Calculated properties

- MgSrBaAs2 [Cmc2_1]: r2SCAN meta-GGA hole eff. mass (directional harmonic avg.) 0.492 m_e